DFT results

Q: What does r2SCAN+rVV10 give for O2 adsorbed on fluorinated bixbyite In2O3(111), with 10.1 F per nm² (coverage 0.56 per nm², intact) (remark: one of several forms of this termination)?
A: The surface deformation energy is 0.02 eV, the ΔE_def of the adsorbate is 0.00 eV, the adsorbate-surface interaction energy relative to the deformed fragments is -0.32 eV, the nonlocal dispersion contribution to the adsorption energy is -0.13 eV, the change in zero-point energy upon adsorption is 0.03 eV and the highest harmonic wavenumber of the adsorbate is 1612 cm⁻¹.

Q: What does r2SCAN+rVV10 give for SiMe3Cl adsorbed on Si(111), with one OH on each top Si atom (coverage 0.87 per nm², intact) (remark: an idealized termination)?
A: The surface deformation energy is 0.04 eV, the ΔE_def of the adsorbate is 0.02 eV, the adsorbate-surface interaction energy relative to the deformed fragments is -0.48 eV and the nonlocal dispersion contribution to the adsorption energy is -0.26 eV.